First-principles data

triclinic MnGeF$_6$ (P$\bar{1}$, No. 2) by DFT-PBEsol → V/N 13.3 Å3/atom
NiLiAs (F-43m) by DFT-r2SCAN → formation energy from the elements -0.39 eV/atom
rhombohedral ZnBa$_3$Se$_4$ (R$\bar{3}$c, No. 167) by DFT-PBEsol → V/N 31.3 Å3/atom
monoclinic V$_2$CaO$_6$ (C2/m, No. 12), ε_[010] = -1.5%, uniaxial by PET-OMAD-S (machine-learned potential) → V/N 14.9 Å3/atom
hexagonal Al$_3$Fe$_2$Ce (P6/mmm, No. 191) by SevenNet-0 (machine-learned potential) (remark: not the ground state) → lowest zone-centre optic mode frequency (negative when imaginary) 39.16 cm⁻¹
monoclinic MnBPb (P2$_1$/m, No. 11), AFM ↑↑↓↓ by DFT-PBEsol → mean nearest-neighbour (NN) spacing 2.197 angstrom
trigonal Al$_3$AgNi$_2$ (P3m1, No. 156) by DFT-HSE06 → theoretical bandgap energy 0.00 eV
tetragonal AlMn$_3$Nb$_2$ (P4/mmm, No. 123) by BLYP → D(E) averaged from about 0.2 eV below to about 0.2 eV above E$_F$ 1.051 states/eV per atom, spin polarization P close to the Fermi level -73.79 %, largest on-site spin moment 1.072 μ_B
orthorhombic Ga$_5$InN$_3$As$_3$ (Pmm2, No. 25) by SevenNet-0 (machine-learned potential) (remark: without LO-TO splitting) → maximum zone-center phonon frequency (no LO-TO splitting) 395 cm⁻¹
HfSn4Se10 (P-3m1), -0.5% biaxial strain in the (0001) plane by r2SCAN+D3(BJ) → strain perpendicular to the (0001) plane 0.371 %
rhombohedral Ag$_6$SO$_6$ (R$\bar{3}$, No. 148) by r2SCAN0 → theoretical bandgap energy 1.88 eV
hexagonal BiLiBa (P6$_3$/mmc, No. 194) by TASK → effective mass of electrons 0.39 m_0
trigonal ZnHgMgS$_3$ (P3m1, No. 156) by DFT (LDA) → V/N 21.6 Å3/atom
PbGe3C2 (P3m1) by WC → D(E) averaged from about 0.2 eV below to about 0.2 eV above E$_F$ 0.152 states/eV per atom
Ba2Ca2ZnCu (Amm2) by DFT (LDA) (remark: doubtful: it relaxed to a cell whose proportions differ from the given one's by over 8%) → V/N 30.7 Å3/atom
cubic IrGe$_2$ (Fm$\bar{3}$m, No. 225) by sX-LDA → theoretical bandgap energy 0.00 eV